{"formula": "otherwise H-terminated Si(001)(2×1) capped by a single Ge layer", "case": "band of the twist of SiH2 bonded to two Ge (one mode per cell) at the reacting site before the step SiH2* → Si* + H2(g) (bridging the two atoms of one dimer (Ge and Ge)), simulation cell of 2.4 nm²", "xc": "PBEsol", "remark": "not checked against measurements", "integrated IR absorption intensity per cell, polarised along the surface normal [km/mol]": 0.0}
{"formula": "Fe_4 cluster on the clean GaAs(110) surface", "case": "lowest total energy among the structures sampled, no cluster-surface reaction", "xc": "HSE06+D3(BJ)//r2SCAN+rVV10", "remark": "the same calculation in r2SCAN+rVV10 missed its lab check; an atom lies within the surface; rests on an intact structure that is metastable against reacting with the surface", "energy gain per atom on clustering of isolated adatoms (positive if clustering is favourable) [eV]": 0.49, "average energy per atom needed to remove all atoms of the cluster from the surface to vacuum as free atoms [eV]": 2.45, "fragmentation energy, N → 2 + 2 atoms, both fragments adsorbed [eV]": 0.98}
{"formula": "initially clean Pd(111) after adsorption of 3.8 O atoms per nm²", "case": "removal of one surface atom as PdO(g), cell area 0.79 nm²", "xc": "rev-vdW-DF2//r2SCAN+rVV10", "remark": "not checked against measurements; an upper bound; its electronic state is in doubt; r2SCAN+rVV10's magnetism here may be an artefact", "energy cost of removal at the easiest site found, with any ligands abstracted from the surface [eV]": 5.77}
{"formula": "interstitial Cu at the Σ7 (21-30) twin boundary in WC-type TaN", "case": "1 solute atom per 0.90 nm²", "xc": "RPBE", "remark": "not checked against measurements; it's nearly two separate defects in one place", "segregation energy at the most stable site, relative to an interstitial site in bulk TaN (negative = favourable) [eV]": -5.84}
{"formula": "a-In-Zn-O (cation ratio In:Zn = 5:1)", "case": "O atom (bonded to 2 In and 1 Zn; to 3 In and 1 Zn without the defect; 3.52 Å from the defect) at interstitial H (charge +1; as a hydroxyl; nearest metals Zn at 2.4 Å, In at 2.6 Å, In at 2.7 Å, In at 3.0 Å and In at 3.1 Å)", "xc": "r²SCAN", "remark": "such values missed their lab check; a learned potential made the glass", "¹⁷O quadrupolar coupling constant C_Q [MHz]": 3.85, "quadrupole asymmetry parameter η": 0.85}
{"formula": "amorphous indium gallium zinc oxide with an atomic ratio of In:Ga:Zn = 2:3:1", "case": "In atom (with a share of the trapped electrons; neighbours O at 2.21, 2.26, 2.50 and 2.52 Å; nearest metal In at 2.91 Å; 2.82 Å from the defect) at interstitial H (charge -1; as a hydroxyl; nearest metals Ga at 2.3 Å, Ga at 2.3 Å, Ga at 2.7 Å, In at 2.8 Å and In at 2.9 Å)", "xc": "r²SCAN", "remark": "such values missed their lab check, which had only other elements; a learned potential made the glass; metals trap two of the electrons, and in HSE06 such forms are almost never as stable as charge +1", "C_Q(¹¹⁵In) [MHz]": -333, "quadrupole asymmetry parameter η": 0.14}
{"formula": "amorphous In-Ga oxide (In:Ga = 1:5)", "case": "O atom (bonded to 3 Ga; 2.83 Å from the defect) at an O vacancy holding one H (charge -1; as H on metal; the missing O was bonded to 1 In and 2 Ga; nearest metals In at 1.8 Å, Ga at 2.0 Å, Ga at 2.2 Å, Ga at 3.3 Å and Ga at 3.5 Å)", "xc": "r²SCAN", "remark": "not checked against measurements; a learned potential made the glass; metals trap two of the electrons, and in HSE06 such forms are almost never as stable as charge +1; without the cell's charged background, about 0.2 eV higher per unit of positive charge; with the core hole its sign may differ", "initial-state oxygen 1s core-electron binding energy minus its mean value in the film without defects [eV]": -0.09, "change in the atom's initial-state O 1s binding energy on introducing the defect [eV]": -0.13}
{"formula": "a-In-Ga-O (cation ratio In:Ga = 2:1)", "case": "Ga atom (bonded to 4 O; 2.15 Å from the defect) at an O vacancy (charge +2; the missing O was bonded to 3 Ga; nearest metals Ga at 2.2 Å, Ga at 2.5 Å, Ga at 2.6 Å, Ga at 2.8 Å and Ga at 3.1 Å)", "xc": "r²SCAN", "remark": "not checked against measurements; a learned potential made the glass; the structure isn't a minimum in HSE06; without the cell's charged background, about 0.2 eV higher per unit of positive charge; with the core hole its sign may differ", "initial-state gallium 1s core-electron binding energy minus its mean value in the film without defects [eV]": 0.21, "change in the atom's initial-state Ga 1s binding energy on introducing the defect [eV]": -0.29}
{"formula": "α-cristobalite SiO2(101) surface with 2.4 OSi(CH3)3 and 2.4 OH groups per nm²", "case": "C atom (in a molecule with no bond to the surface; bonded to 2 H and 2 C; one of 2 alike) of intact adsorbed BuPO3H2, θ = 0.61 nm⁻²", "xc": "PBEsol ΔSCF on r2SCAN+rVV10 geometries", "remark": "not checked against measurements; one of several forms of this termination", "core-level C 1s binding-energy shift (relative to C bonded to 2 H and 2 C in gaseous BuPO3H2, a mean over 2 such atoms) [eV]": -0.68}
{"formula": "gaseous TeEtCl", "case": "name: chloro(ethyl)tellurium", "xc": "binary-encounter-Bethe (BEB) theory on G0W0 levels//ωB97X-D3(BJ)", "remark": "not checked against measurements", "electron energy at the peak of the ionisation cross section [eV]": 62}
{"formula": "ordered GeSe0.75S0.25", "sg": "P-1", "case": "gallium-on-germanium substitution, ordered alloy phase, 2i site with 1 S and 2 Se in the first coordination shell, ⟨d⟩ = 2.53 Å, atoms exchanged with pure-element reservoirs", "xc": "rev-vdW-DF2 with HSE06 band edges", "remark": "not checked against measurements", "formation energy with the Fermi level at midgap [eV]": -0.09, "most stable charge state with the Fermi level at midgap [e]": -1}
{"formula": "Si-doped GaAlAs2 (P-4m2, 3.12% of As sites substituted, 6.8×10²⁰ cm⁻³)", "case": "neutral dopants arranged periodically in an ordered alloy, fixed undoped r2SCAN cell, without spin-orbit interaction", "xc": "r²SCAN", "remark": "the same calculation in HSE06 missed its lab check", "rigid-band blue shift of the absorption edge of the undoped host at the same hole density [eV]": 0.266, "optical effective mass of the undoped host at the same hole concentration in the rigid-band approximation [m0]": 0.484, "unscreened intraband plasma energy ħω_p of the dopant-free host with the Fermi level rigidly shifted to the same hole density [eV]": 1.40}